EV93 gives CdAl4SbP3Se (space group Pm) a calculated band gap of 1.04 eV.
HSE12s predicts that a (110)-oriented surface of Li2PtAl (space group F-43m) (6.4-Å-thick slab) has a calculated band gap of 0.00 eV.
HISS predicts that the (001) surface of La2PdAl2 (space group C2/m) (9.2 Å film) has a calculated band gap of 0.00 eV.
HISS gives the (11-20) surface of Cd4HgSTe4 (space group R3m) (6.8 Å film) a calculated band gap of 2.32 eV.
MS1 predicts that the (11-20) surface of CsIrS2 (space group P63/mmc) (9.4 Å film) has a calculated band gap of 0.65 eV.
r2SCAN meta-GGA predicts that Cd3Zn2SeTe4 (space group Cm) has a calculated band gap of 1.00 eV.
r2SCAN meta-GGA predicts that the (001) surface of Ti2Nb2C3 (space group C2/m) (5.3 Å film) has a calculated band gap of 0.00 eV.
DFT (PBEsol) predicts that MgZr2N3 (space group Pnma) has a calculated band gap of 0.00 eV.
rVV10 gives a sheet of IrSnSe4 (space group C2/m) (4 layers) a calculated band gap of 0.00 eV.
r2SCAN+D3(BJ) predicts that a 2D form of TiBr2 (space group C2/m) (thickness of 3 layers) has a calculated band gap of 0.24 eV.
HSE06 hybrid DFT predicts that Ca3Mg6Sb2PAs3 (space group P31m) has a calculated band gap of 1.74 eV.
HSE06@PBE predicts that Ga6SbAs5 (space group P31m) has a calculated band gap of 0.84 eV.